Simulation summary

Calculations on Tl2MoF5 in C2/c with HSE06 yield a double refraction at 193 nm calculated from HSE06 hybrid-functional bands of 0.224 and a 193 nm refractive index calculated with the HSE06 hybrid functional of 2.26.
Calculations on Li2Fe3F8 in P-1 with HSE06 yield a double refraction at 193 nm calculated from HSE06 hybrid-functional bands of 0.020 and a 193 nm refractive index calculated with the HSE06 hybrid functional of 1.62.
With HSE06, we obtain for La2MgMnO6 in R-3 a double refraction at 193 nm calculated from HSE06 hybrid-functional bands of 0.041 and a 193 nm refractive index calculated with the HSE06 hybrid functional of 2.42.
With HSE06, we obtain for Cs2CrF5 in P4/mmm a double refraction at 193 nm calculated from HSE06 hybrid-functional bands of 0.010 and a 193 nm refractive index calculated with the HSE06 hybrid functional of 1.60.
With HSE06, we obtain for BiMgF6 in R-3 a double refraction at 193 nm calculated from HSE06 hybrid-functional bands of 0.038 and a 193 nm refractive index calculated with the HSE06 hybrid functional of 1.96.
Calculations on Ti3Sn7O20 in Cmmm with HSE06 yield a double refraction at 193 nm calculated from HSE06 hybrid-functional bands of 0.204 and a 193 nm refractive index calculated with the HSE06 hybrid functional of 1.98.
With HSE06, we obtain for Cs3MoF6 in Fm-3m a double refraction at 193 nm calculated from HSE06 hybrid-functional bands of 0.000 and a 193 nm refractive index calculated with the HSE06 hybrid functional of 1.62.
With HSE06, we obtain for RbCo3O6 in C2/m a double refraction at 193 nm calculated from HSE06 hybrid-functional bands of 0.176 and a 193 nm refractive index calculated with the HSE06 hybrid functional of 1.63.
With HSE06, we obtain for CuNbO3 in C2/m a double refraction at 193 nm calculated from HSE06 hybrid-functional bands of 0.162 and a 193 nm refractive index calculated with the HSE06 hybrid functional of 2.32.
With HSE06, we obtain for monoclinic ScOF in P21/c a double refraction at 193 nm calculated from HSE06 hybrid-functional bands of 0.368 and a 193 nm refractive index calculated with the HSE06 hybrid functional of 2.21.
With HSE06, we obtain for Tl3NbSe4 in I-43m a double refraction at 193 nm calculated from HSE06 hybrid-functional bands of 0.000 and a 193 nm refractive index calculated with the HSE06 hybrid functional of 1.65.
Calculations on ordered Cd0.75Zn0.25Se in P-43m with HSE06 yield a double refraction at 193 nm calculated from HSE06 hybrid-functional bands of 0.000 and a 193 nm refractive index calculated with the HSE06 hybrid functional of 2.58.